DD-PBE0 on HSE06 geometries gives the complex formed by Hf-site Si and Hf-site Mg (SiHf–MgHf) in monoclinic HfO₂ (charge -1, spin 1/2, about C1 symmetry, nucleus: Hf with 7 O at 2.03 to 2.33 Å, 3.51 Å from the atom with the most spin) (remark: this charge is never the stable one) a net spin on the atom (in its Voronoi cell) of 0.000 electrons.
r2SCAN+rVV10 gives the reaction N-H* + GaMe3 → N-GaMe2* + CH4 (first ligand exchange) on α-cristobalite SiO₂(101) surface with 4.9 NH₂/nm² (lateral cell size 1.63 nm²) (remark: the surface is metastable, as it has a lower form; charges from the smooth valence density) a Bader charge of the reacting N atom at the transition state of -1.75 e, a Bader charge of the reacting H atom at the transition state of 0.37 e, a Bader charge of the reacting Ga atom at the transition state of 1.37 e and a Bader charge of the reacting C atom at the transition state of -0.39 e.
PBEsol predicts that Cl on O's site next to a vacancy of O in HfSiO4 in I41/amd (in the lowest form on its migration path) (remark: not checked against measurements) has a lowest principal value of the elastic dipole (positive if it expands the crystal) (charge +1, Fermi level at the valence band top) of -3.1 eV, a middle principal value of the elastic dipole (positive if it expands the crystal) (charge +1, Fermi level at the valence band top) of 4.0 eV and a highest principal value of the elastic dipole (positive if it expands the crystal) (charge +1, Fermi level at the valence band top) of 20.3 eV.
rev-vdW-DF2 gives the band of the Al-Cl stretch of Cl bonded to Al and Mo (2 modes per cell) at the reacting site after the step MoCl5 → MoCl4* + Cl* on bare Al(111) surface (A_cell = 1.1 nm²) (remark: the product may have lower forms) a mean length of the stretching bonds of 2.323 Å.